Mg3S2Te (#71) by TPSS -> hole mass (harmonic mean over directions) 0.417 m_e
ordered CdS0.75Te0.25 (#65) by PET-MAD-S 1.6 (machine-learned potential) (remark: without LO-TO splitting) -> highest zone-center phonon frequency 239 cm⁻¹
AgC4P3 (#46) by rev-vdW-DF2 (remark: doubtful: the gap is so narrow that the bands may be crossed or inverted) -> calculated band gap 0.06 eV
Hf3Pd2Al3 (P-62m) by HSE12s -> calculated band gap 0.00 eV
MgY2Ni4Ge3 (#115) by PET-OMat-S (machine-learned potential) -> formation energy -0.61 eV per atom
Cd3SbCl3 (Pm-3m) by PET-OMat-S (machine-learned potential) (remark: without LO-TO splitting) -> highest zone-center phonon frequency 147 cm⁻¹
Ti2BiSb3 (#42), +1% biaxial strain in the (001) plane by PBEsol -> volume 21.9 Å³ per atom
GeSi13 (Cm), at 0.5 GPa by PBEsol -> hole mass (harmonic mean over directions) 0.211 m_e
Bi2AlS4I (C2/m) by r2SCAN (remark: doubtful) -> hole mass (harmonic mean over directions) 0.912 m_e
ilmenite-type CaSnO3, +1.5% shear strain between [1-100] and [11-20] by BEEF-vdW -> onset of strong absorption (10 per μm) 4.211 eV, reflectance at 589 nm 11.27 %, refractive index at 589 nm 2.011, extinction coefficient at 589 nm 0.000, refractive index at 193 nm 2.276, extinction coefficient at 193 nm 0.476
Ag5Li3 (P4/mmm), at 12 GPa by LAK -> density of states within about 0.2 eV of the Fermi level 0.294 states/eV per atom
CO2 (#136), at 2 GPa by HSE06+D3 -> mean electron effective mass 0.72 electron masses